First-principles data

the reaction Mo(C2H5)I3* + H* → MoI3* + C2H6* on Mo(110) / harmonic transition-state theory on optB88-vdW//rev-vdW-DF2 (remark: the same calculation in rev-vdW-DF2 missed its lab check on barriers; further bonds break past the saddle) / log10 of the forward rate constant in s⁻¹ (200 °C, per site at unit coverages) 3.4 / log10 of the forward rate constant in s⁻¹ (300 °C, per site at unit coverages) 5.1 / log10 of the forward rate constant in s⁻¹ (400 °C, per site at unit coverages) 6.3
splitting of CHC(C)C* into co-products CCC* and CH* on the (10-15) face of ruthenium / harmonic transition-state theory on optB88-vdW//rev-vdW-DF2 (remark: the same calculation in rev-vdW-DF2 missed its lab check on barriers) / log10 of the forward rate constant in s⁻¹ (200 °C) 7.2 / log10 of the forward rate constant in s⁻¹ (300 °C) 8.3 / log10 of the forward rate constant in s⁻¹ (400 °C) 9.1 / log10 of the backward rate constant in s⁻¹ (300 °C, per site at unit coverages) 0.4